With r²SCAN on HSE06 geometries, we obtain for V_C in zinc-blende SiC (3C polytype, charge +1, spin 1/2, about Cs symmetry, nucleus: Si with 4 C at 1.87 to 1.88 Å, 4.5 Å from the atom with the most spin, mean of 4 alike) (remark: the isotropic part lacks core polarization) a ²⁹Si isotropic hyperfine coupling constant of -11.7 MHz and a ²⁹Si anisotropic HFCC A_aniso (A∥ = A_iso + 2A_aniso) of -0.56 MHz. With DD-PBE0 on HSE06 geometries, we obtain for the V_Si–Al_Si complex in Si-I (charge 0, spin 1/2, about C2h symmetry, nucleus: Si with 4 Si at 2.35 to 2.36 Å, 3.96 Å from the atom with the most spin, mean of 4 alike) (remark: sensitive to the k-mesh; the isotropic part lacks core polarization) a ²⁹Si isotropic hyperfine coupling constant of -6.95 MHz and a ²⁹Si anisotropic HFCC A_aniso (A∥ = A_iso + 2A_aniso) of -2.96 MHz.